At the r²SCAN level, a neutral gallium-on-nickel antisite defect (Ga_Ni) (site 3 of 5) in GaNi₁₄Cr [P4/mmm, #123] (32 atoms/cell) shows a mean outward relaxation of the nearest neighbours around the defect of 0.030 Å and a maximum change in position of a host atom of 0.034 Å. At the PBEsol level, a neutral Sb vacancy (site 2 of 2) in Cs4Sb2O5 [Cm] (44-atom cell) shows a mean outward relaxation of the nearest neighbours around the defect of 0.321 Å and a maximum change in position of a host atom of 1.194 Å. According to r²SCAN, a neutral W-on-Ru antisite (site 1 of 3) in Sc4WRu5 [P4/mmm] (40-atom cell) has a mean outward relaxation of the nearest neighbours around the defect of 0.070 Å and a maximum change in position of a host atom of 0.074 Å. According to r²SCAN, a neutral Ge vacancy in Hf3Co4Ge2Si2 [Immm] (33-atom cell) has a mean outward relaxation of the nearest neighbours around the defect of -0.038 Å and a maximum change in position of a host atom of 0.102 Å. According to PBEsol, a neutral vacant oxygen site (Va_O) (4-fold site) in cesium diuranate [C2/m, #12] (33 atoms/cell) has a mean outward relaxation of the nearest neighbours around the defect of 0.202 Å and a maximum change in position of a host atom of 0.394 Å. According to r²SCAN, a neutral indium-on-antimony antisite defect (In_Sb) (site 1 of 5) in AlIn₆As₂Sb₅ [Cm, #8] (42 atoms/cell) has a mean outward relaxation of the nearest neighbours around the defect of -0.011 Å and a maximum change in position of a host atom of 0.082 Å. At the r²SCAN+D3(BJ) level, a neutral vacant selenium site (Va_Se) (site 2 of 10) in MoNb₂Ta₂Se₁₀ [R3m, #160] (45 atoms/cell) shows a mean outward relaxation of the nearest neighbours around the defect of 0.266 Å and a maximum change in position of a host atom of 0.551 Å. According to r²SCAN, a neutral vacant oxygen site (Va_O) (site 2 of 2) in BiAlMg₂O₆ [R3, #146] (40 atoms/cell) has a mean outward relaxation of the nearest neighbours around the defect of 0.080 Å and a maximum change in position of a host atom of 0.263 Å. At the PBEsol level, a neutral Ir vacancy (next to 6 Fe and 6 Ir) in FeIr2 [P21/m] (24-atom cell) shows a mean outward relaxation of the nearest neighbours around the defect of -0.022 Å and a maximum change in position of a host atom of 0.050 Å. According to r²SCAN, a neutral S vacancy (site 2 of 2) in Pb2CdS3 [Immm] (30-atom cell) has a mean outward relaxation of the nearest neighbours around the defect of -0.083 Å and a maximum change in position of a host atom of 0.225 Å. At the r²SCAN+rVV10 level, a neutral manganese-on-astatine antisite defect (Mn_At) in MnAt₂ [C2/m, #12] (36 atoms/cell) shows a mean outward relaxation of the nearest neighbours around the defect of 0.171 Å and a maximum change in position of a host atom of 0.408 Å. According to r²SCAN, a neutral vacant titanium site (Va_Ti) in AgTi₂ZrN [P4/mmm, #123] (30 atoms/cell) has a mean outward relaxation of the nearest neighbours around the defect of -0.002 Å and a maximum change in position of a host atom of 0.234 Å. At the r²SCAN level, a neutral calcium-on-ruthenium antisite defect (Ca_Ru) in Ru₂CaO₆ [P3̄1m, #162] (27 atoms/cell) shows a mean outward relaxation of the nearest neighbours around the defect of 0.308 Å and a maximum change in position of a host atom of 0.321 Å. At the r²SCAN level, a neutral vacant aluminum site (Va_Al) (next to 4 P) in Al₂GaP₂Sb [Imm2, #44] (30 atoms/cell) shows a mean outward relaxation of the nearest neighbours around the defect of -0.035 Å and a maximum change in position of a host atom of 0.118 Å. According to r²SCAN, a neutral aluminum-on-titanium antisite defect (Al_Ti) in AlPtTi [P6₃/mmc, #194] (36 atoms/cell) has a mean outward relaxation of the nearest neighbours around the defect of 0.003 Å and a maximum change in position of a host atom of 0.103 Å. At the r²SCAN level, a neutral vacant antimony site (Va_Sb) (site 4 of 8) in ordered In₀.₈₇₅Al₀.₁₂₅Sb [P1, #1] (32 atoms/cell) shows a mean outward relaxation of the nearest neighbours around the defect of -0.225 Å and a maximum change in position of a host atom of 1.119 Å. According to r²SCAN, a neutral vacant nickel site (Va_Ni) in Al₂CuNiRu₂ [P4mm, #99] (24 atoms/cell) has a mean outward relaxation of the nearest neighbours around the defect of -0.033 Å and a maximum change in position of a host atom of 0.135 Å. According to r²SCAN+rVV10, a neutral molybdenum-on-vanadium antisite defect (Mo_V) (site 1 of 2) in MoReV₂S₈ [Pmm2, #25] (24 atoms/cell) has a mean outward relaxation of the nearest neighbours around the defect of 0.046 Å and a maximum change in position of a host atom of 0.048 Å. At the r²SCAN level, a neutral vacant lanthanum site (Va_La) in La₂TeH₄ [R3̄m, #166] (49 atoms/cell) shows a mean outward relaxation of the nearest neighbours around the defect of 0.350 Å and a maximum change in position of a host atom of 0.689 Å. At the r²SCAN level, a neutral Ti vacancy in TiNi7 [Fm-3m] (32-atom cell) shows a mean outward relaxation of the nearest neighbours around the defect of -0.057 Å and a maximum change in position of a host atom of 0.057 Å. According to r²SCAN+D3(BJ), a neutral vacant selenium site (Va_Se) (next to 3 Ta) in WTaS₂Se₂ [P3m1, #156] (24 atoms/cell) has a mean outward relaxation of the nearest neighbours around the defect of 0.168 Å and a maximum change in position of a host atom of 0.404 Å. At the r²SCAN level, a neutral bismuth-on-silver antisite defect (Bi_Ag) (site 2 of 2) in BiAg₂LiCl₆ [R3, #146] (30 atoms/cell) shows a mean outward relaxation of the nearest neighbours around the defect of 0.050 Å and a maximum change in position of a host atom of 1.112 Å. According to r²SCAN, a neutral La vacancy (next to 3 Pd and 4 Zn) in La2PdZn [P21/m] (32-atom cell) has a mean outward relaxation of the nearest neighbours around the defect of 0.128 Å and a maximum change in position of a host atom of 0.425 Å. According to r²SCAN, a neutral silver-on-arsenic antisite defect (Ag_As) in AgAsO₃ [R3̄, #148] (30 atoms/cell) has a mean outward relaxation of the nearest neighbours around the defect of 0.161 Å and a maximum change in position of a host atom of 0.211 Å. According to r²SCAN, a neutral silver-on-yttrium antisite defect (Ag_Y) (site 1 of 2) in Ga₁₂AgY₃ [P4/mmm, #123] (32 atoms/cell) has a mean outward relaxation of the nearest neighbours around the defect of -0.040 Å and a maximum change in position of a host atom of 0.459 Å. According to r²SCAN, a neutral ruthenium-on-manganese antisite defect (Ru_Mn) in RuMn₂C₆N₆ [P3̄1m, #162] (30 atoms/cell) has a mean outward relaxation of the nearest neighbours around the defect of -0.151 Å and a maximum change in position of a host atom of 0.214 Å. According to rVV10, a neutral vacant bromine site (Va_Br) (site 1 of 8) in ThHfCa₂Br₁₂ [Pmm2, #25] (32 atoms/cell) has a mean outward relaxation of the nearest neighbours around the defect of 0.240 Å and a maximum change in position of a host atom of 0.247 Å. According to r²SCAN, a neutral vacant aluminum site (Va_Al) (site 3 of 4) in Al₄Ga₂N₅P [P3m1, #156] (36 atoms/cell) has a mean outward relaxation of the nearest neighbours around the defect of 0.394 Å and a maximum change in position of a host atom of 0.566 Å. At the HSE06 level, a neutral vacant sulfur site (Va_S) (site 3 of 3) in Cd₆S₅Se [R3, #146] (24 atoms/cell) shows a mean outward relaxation of the nearest neighbours around the defect of -0.335 Å and a maximum change in position of a host atom of 0.386 Å. According to r²SCAN, a neutral indium-on-lanthanum antisite defect (In_La) in In₈IrLa₂ [P4/mmm, #123] (33 atoms/cell) has a mean outward relaxation of the nearest neighbours around the defect of -0.032 Å and a maximum change in position of a host atom of 0.112 Å. According to r²SCAN, a neutral vacant zirconium site (Va_Zr) (site 2 of 3) in Zr₅S₈ [C2/m, #12] (26 atoms/cell) has a mean outward relaxation of the nearest neighbours around the defect of 0.053 Å and a maximum change in position of a host atom of 0.171 Å. According to r²SCAN, a neutral vacant tellurium site (Va_Te) (site 1 of 4) in Th₇Te₁₂ [P6̄, #174] (38 atoms/cell) has a mean outward relaxation of the nearest neighbours around the defect of -0.009 Å and a maximum change in position of a host atom of 0.194 Å.